{"formula": "alpha-germanium monosulfide", "xc": "DFT-LDA", "modulus of rigidity (Hill average) [GPa]": 33.02, "Young's modulus (Voigt–Reuss–Hill average) [GPa]": 79.77, "ν (Hill average)": 0.208}
{"formula": "VCuI2F", "sg": "C2/m", "case": "at 3 GPa", "xc": "DFT (PBEsol)", "mean atomic volume [Å3/atom]": 21.0}
{"formula": "AgTi3", "sg": "No. 221", "xc": "DFT-LDA", "theoretical bandgap energy [eV]": 0.00}
{"formula": "ordered Sn0.25Ge0.25Si0.5O2", "sg": "No. 5", "case": "+1.2% biaxial strain parallel to (100)", "xc": "DFT (PBE)", "effective mass of electrons [m_e]": 0.65}
{"formula": "AlB2-type TiB2", "sg": "P6/mmm", "case": "+3.38% shear strain between [0001] and [1-100]", "xc": "DFT (PBE)", "electronic density of states near the Fermi level (within about 0.2 eV) [states/eV per atom]": 0.130, "strain energy per atom [meV per atom]": 7.862, "shearing stress [GPa]": 8.726}
{"formula": "TiSn2S6", "sg": "P-3m1", "case": "-1.2% biaxial strain in the (0001) plane", "xc": "PBE+D3(BJ)", "strain energy per atom [meV per atom]": 3.304, "average in-plane stress (tensile positive) [GPa]": -2.005}
{"formula": "ordered W0.5Mo0.5S2", "case": "sheet, uniaxially strained in-plane by +0.75%, normal to a shortest lattice vector", "xc": "DFT-LDA", "electron affinity [eV]": 4.46}
{"formula": "Al2YLuO6", "sg": "No. 123", "xc": "r2SCAN meta-GGA", "mean atomic volume [Å3/atom]": 9.8}